DFT results

Formula; Space group; Method; Result
As4Pd4Sr3; Immm, #71; r²SCAN; "average QTAIM atomic volume of Sr 18.6 Å3; average QTAIM atomic volume of Pd 22.1 Å3; average QTAIM atomic volume of As 23.9 Å3"
CaBi4; C2/c; r2SCAN+rVV10; "average QTAIM atomic volume of Ca 16.0 Å3; average QTAIM atomic volume of Bi 35.8 Å3"
AgPd3Se6; P21/m, #11; r²SCAN; "average QTAIM atomic volume of Ag 20.7 Å3; average QTAIM atomic volume of Pd 17.8 Å3; average QTAIM atomic volume of Se 24.8 Å3"
Hf4PtZn3; Pmm2, #25; r²SCAN; "average QTAIM atomic volume of Hf 16.0 Å3; average QTAIM atomic volume of Pt 24.7 Å3; average QTAIM atomic volume of Zn 19.0 Å3"
Al2Ir2Sr; P4/nmm, #129; r²SCAN; "average QTAIM atomic volume of Sr 17.1 Å3; average QTAIM atomic volume of Ir 31.9 Å3; average QTAIM atomic volume of Al 6.9 Å3"
MnO11P4; P21/c, #14; r2SCAN+U; "average QTAIM atomic volume of Mn 9.9 Å3; average QTAIM atomic volume of P 3.0 Å3; average QTAIM atomic volume of O 17.0 Å3"
Ca2CuGe3Ir4; P-4m2, #115; r²SCAN; "average QTAIM atomic volume of Ca 12.9 Å3; average QTAIM atomic volume of Ir 23.1 Å3; average QTAIM atomic volume of Cu 13.0 Å3; average QTAIM atomic volume of Ge 15.0 Å3"
La3YIn; Cmcm; r²SCAN; "average QTAIM atomic volume of La 32.0 Å3; average QTAIM atomic volume of Y 25.1 Å3; average QTAIM atomic volume of In 41.3 Å3"